{"formula": "C15 ZrV2", "sg": "Fd-3m, No. 227", "case": "Mo_Zr defect, 1 in 8", "xc": "r2SCAN", "lattice constant a [Å]": 7.293, "mean distance from the doped site to its 16 nearest neighbours [Å]": 2.999, "change in volume per atom [%]": -1.750}